DFT results

Ag4Al3Zn (space group P-6m2) by r²SCAN → density 7.40 g/cm^3, ΔE vs. competing phases 36 meV per atom, cohesion energy 2.98 eV per atom, Fermi-level density of states 0.27 per eV per atom
Ac8O24TmY7 (space group P1) by r²SCAN → density 7.68 g/cm^3, ΔE vs. competing phases 56 meV per atom
Fe2GeS4 (space group I-42m) by r²SCAN → density 3.56 g/cm^3, ΔE vs. competing phases 18 meV per atom, cohesion energy 4.05 eV per atom
3R-CNb2S2 by r²SCAN → density 5.28 g/cm^3, cohesion energy 6.28 eV per atom, Fermi-level density of states 0.162 per eV per atom
GaSSb (space group Pbam) by r2SCAN+rVV10 → density 4.76 g/cm^3, ΔE vs. competing phases 34 meV per atom, cohesion energy 3.45 eV per atom
N32TiZn16Zr15 (space group P1) by r²SCAN → density 5.68 g/cm^3, ΔE vs. competing phases 60 meV per atom, cohesion energy 5.23 eV per atom
SSiTe (space group I2_12_12_1) by r2SCAN+rVV10 → density 3.74 g/cm^3, ΔE vs. competing phases 46 meV per atom, cohesion energy 3.84 eV per atom
YSbCl6 (space group R-3) by r2SCAN+rVV10 → density 3.24 g/cm^3, ΔE vs. competing phases 65 meV per atom, cohesion energy 3.69 eV per atom
Al2As4MgSi (space group I-4) by r2SCAN+rVV10 → density 3.67 g/cm^3, ΔE vs. competing phases 34 meV per atom, cohesion energy 3.77 eV per atom
C3InZr4 (space group P6_3/mmc) by GGA-PBEsol → density 6.98 g/cm^3, ΔE vs. competing phases 2 meV per atom, Fermi-level density of states 0.24 per eV per atom
Ca2La2Se3Te (space group R-3m) by r2SCAN+rVV10 → density 5.27 g/cm^3, ΔE vs. competing phases 91 meV per atom, cohesion energy 5.05 eV per atom, Fermi-level density of states 0.46 per eV per atom
FNTi (space group Pmn2_1), no spin by r²SCAN → density 3.93 g/cm^3, cohesion energy 5.87 eV per atom
PdScZr2 (space group Cmcm) by r²SCAN → density 6.57 g/cm^3, ΔE vs. competing phases 79 meV per atom, cohesion energy 5.25 eV per atom, Fermi-level density of states 0.82 per eV per atom
HMoO2 (space group Pmn2_1) by r2SCAN+U → density 5.66 g/cm^3, ΔE vs. competing phases -48 meV per atom
BiInPb2 (space group P-6m2) by r2SCAN+rVV10 → density 10.41 g/cm^3, ΔE vs. competing phases 87 meV per atom, cohesion energy 2.78 eV per atom, Fermi-level density of states 0.53 per eV per atom
GaO3Sc (space group P6_3cm) by r²SCAN → density 4.97 g/cm^3, ΔE vs. competing phases -1 meV per atom, cohesion energy 6.05 eV per atom